{"compound": "scheelite-type YVO4", "space_group": "I41/a", "method": "r2SCAN meta-GGA", "mass per unit volume [g/cc]": 4.78, "signed distance to the hull of all other phases (positive above) [meV atom⁻¹]": 24, "cohesive energy Ec [eV per atom]": 6.61, "expt.": "YVO4 (I41/amd): density = 4.23 g/cm³ (single crystal, 300 K)"}
{"compound": "KNaLa2V2O8", "space_group": "P4mm", "method": "r2SCAN meta-GGA", "mass per unit volume [g/cc]": 5.03, "signed distance to the hull of all other phases (positive above) [meV atom⁻¹]": 47, "cohesive energy Ec [eV per atom]": 5.94}
{"compound": "Al7Cu7Mg16Se32Tl2", "space_group": "Amm2", "method": "r²SCANh", "mass per unit volume [g/cc]": 4.18}
{"compound": "O3Rb2Si", "space_group": "Cmce", "method": "r2SCAN meta-GGA", "mass per unit volume [g/cc]": 3.83, "signed distance to the hull of all other phases (positive above) [meV atom⁻¹]": 15, "cohesive energy Ec [eV per atom]": 4.91}
{"compound": "LiInSeS", "space_group": "P-3m1", "method": "r²SCAN+rVV10", "mass per unit volume [g/cc]": 3.97, "cohesive energy Ec [eV per atom]": 3.53}
{"compound": "Ba2Cs2HfNb2O10", "space_group": "I4/mmm", "method": "r2SCAN meta-GGA", "mass per unit volume [g/cc]": 6.50, "signed distance to the hull of all other phases (positive above) [meV atom⁻¹]": 6, "cohesive energy Ec [eV per atom]": 6.19}
{"compound": "H3NaO6Sn2", "space_group": "Cm", "method": "r²SCAN+rVV10", "mass per unit volume [g/cc]": 4.70, "signed distance to the hull of all other phases (positive above) [meV atom⁻¹]": 43, "cohesive energy Ec [eV per atom]": 4.26}
{"compound": "Ag3Cs2Cu3Ge8S24Si6", "space_group": "R3", "method": "r²SCAN+rVV10", "mass per unit volume [g/cc]": 3.70, "signed distance to the hull of all other phases (positive above) [meV atom⁻¹]": 85, "cohesive energy Ec [eV per atom]": 3.98}
{"compound": "S3SeW2", "space_group": "R3m", "method": "r²SCAN+rVV10", "mass per unit volume [g/cc]": 8.00, "signed distance to the hull of all other phases (positive above) [meV atom⁻¹]": 2, "cohesive energy Ec [eV per atom]": 5.61}
{"compound": "CaCoFeSi2", "space_group": "I-4m2", "method": "r2SCAN meta-GGA", "mass per unit volume [g/cc]": 4.63, "signed distance to the hull of all other phases (positive above) [meV atom⁻¹]": 54, "cohesive energy Ec [eV per atom]": 4.58, "electronic DOS g(EF) [per eV per atom]": 0.49}
{"compound": "Hf14Li7N18", "space_group": "C2/m", "method": "r2SCAN meta-GGA", "mass per unit volume [g/cc]": 11.00, "signed distance to the hull of all other phases (positive above) [meV atom⁻¹]": 24, "cohesive energy Ec [eV per atom]": 6.45, "electronic DOS g(EF) [per eV per atom]": 0.14}
{"compound": "Ca10Cr9NiO40", "space_group": "I-4m2", "method": "r²SCAN+U", "mass per unit volume [g/cc]": 3.18, "signed distance to the hull of all other phases (positive above) [meV atom⁻¹]": 58}